r²SCAN+rVV10 predicts that orthorhombic Ba$_{2}$ZrGeO$_{6}$ (Amm2, #38) has a lowest optical phonon at the zone centre (negative if imaginary) of 98.95 cm⁻¹.

GGA-PBEsol gives monoclinic SnSi$_{5}$C$_{6}$ (Cm, #8) a volume of 11.2 Å³ per atom.

GGA-PBEsol predicts that orthorhombic ScTaO$_{4}$ (scandium tantalate) (Cmmm, #65) (-0.8% (001) biaxial strain) has a lattice constant a of 6.607 Å, a lattice constant b of 6.797 Å, a lattice constant c of 3.127 Å, a density of 6.856 g/cm³, a mean distance to the nearest neighbour of 1.991 Å and a shortest distance from Sc to its first shell of neighbours of 2.069 Å.

GGA-PBEsol gives orthorhombic InAuAl$_{2}$P$_{4}$ (Pmm2, #25) (under uniaxial strain of -0.8% in the [010] direction) a volume of 21.5 Å³ per atom.

GGA-PBEsol gives hexagonal SrSnTe$_{3}$ (P6$_{3}$/mmc, #194) a lowest optical phonon at the zone centre (negative if imaginary) of -50.05 cm⁻¹.

PET-MAD-S 1.6 (machine-learned potential) predicts that HfZrN2 (P-6m2) (-3.6% biaxial strain in the (0001) plane, other dimensions held) (remark: without LO-TO splitting) has a highest zone-center phonon of 700 cm⁻¹.

r²SCAN+D3(BJ) predicts that hexagonal Mg$_{2}$LaCu$_{9}$ (P6$_{3}$/mmc, #194) (remark: doubtful: it includes the strain energy of another functional's geometry) has a formation energy of -0.13 eV per atom.

PBE0@PBE gives monoclinic Pb$_{8}$S$_{2}$Se$_{3}$Te$_{3}$ (Pm, #6) a theoretical smallest direct gap of 1.986 eV.

vdW-DF-cx predicts that rhombohedral Ba$_{2}$Zr$_{2}$V$_{3}$O$_{12}$ (R-3, #148) (remark: doubtful: the average over energy may be far from the value at the Fermi level itself, and can even change the other way) has a spin polarisation near the Fermi level of 95.66 %.

GGA-PBEsol gives TiSiC2 (R3m) (-0.75% biaxial strain in the (0001) plane) a strain normal to the (0001) plane of 0.409 %.

PET-OMat-S (machine-learned potential) gives Ru2GeSi (P21) a formation energy of -0.42 eV per atom.

EAM (force field) predicts that rhombohedral TaW$_{3}$ (R-3m, #166) (remark: doubtful: it relaxed to a cell whose proportions differ from the given one's by over 8%) has a shear modulus (Hill average) of 44.05 GPa, a Young's modulus (Hill average) of 120.0 GPa, an elastic constant C11 of 209.9 GPa, an elastic constant C12 of 142.8 GPa, an elastic constant C13 of 82.32 GPa and an elastic constant C33 of 268.1 GPa.

GGA-PBE predicts that monoclinic AgCuS$_{2}$ (P2$_{1}$/c, #14) (remark: doubtful) has a lattice constant b of 4.732 Å.

GGA-PBE predicts that Ni2Pd (P-3m1) (remark: doubtful) has a formation energy of 0.07 eV per atom.

rigid-ion Morse (force field) gives orthorhombic ordered Sn$_{0.5}$Ge$_{0.5}$O$_{2}$ (Cmmm, #65) (shear strain of +3.6% between the [001] and [010] directions) a lowest optical phonon at the zone centre (negative if imaginary) of 158.1 cm⁻¹.

rev-vdW-DF2 predicts that trigonal WHfTe$_{4}$ (P3m1, #156) (at p = 2 GPa) has a volume of 26.4 Å³ per atom.

GGA-PBE predicts that tetragonal Sr$_{2}$HfPbO$_{6}$ (P4/mmm, #123) has an electron effective mass of 0.28 electron masses.

GGA-PBE predicts that monoclinic Zn$_{2}$PbSn (Pm, #6) (+1% (001) biaxial strain) has a theoretical band gap of 0.00 eV.

GGA-PBEsol gives trigonal Mn$_{5}$Pd (P-3m1, #164) (keeping the Co$_{5}$Pd lattice) (remark: doubtful) a density of states within about 0.4 eV of the Fermi level of 1.372 states/eV per atom.

PET-OMat-S (machine-learned potential) gives orthorhombic ordered Ga$_{0.75}$Al$_{0.25}$As (Amm2, #38) (at p = 2 GPa) a volume of 23.0 Å³ per atom.

GFN1-xTB (tight binding) gives hexagonal Mo$_{3}$AgS$_{3}$ (P6$_{3}$/m, #176) a lowest optical phonon at the zone centre (negative if imaginary) of -75.25 cm⁻¹.

HSE06@PBE predicts that rhombohedral ordered ZnSe$_{0.5}$Te$_{0.5}$ (R3m, #160) (+1% (0001) biaxial strain) has a theoretical smallest direct gap of 1.403 eV. Measurements on unstrained ZnSe0.5Te0.5 (alloy, F-43m) find a band gap of 2.12 eV.

GGA-PBEsol predicts that GaAl4P5 (Imm2) (at 0.5 GPa) has a lattice constant a of 3.860 Å, a lattice constant b of 19.29 Å, a lattice constant c of 5.451 Å, a density of 2.722 g/cm³ and a mean distance to the nearest neighbour of 2.360 Å.

LDA predicts that B2 YAu (Pm-3m, #221) has a density of states within about 0.2 eV of the Fermi level of 0.614 states/eV per atom and a mean Fermi velocity of 6.004 10⁵ m/s.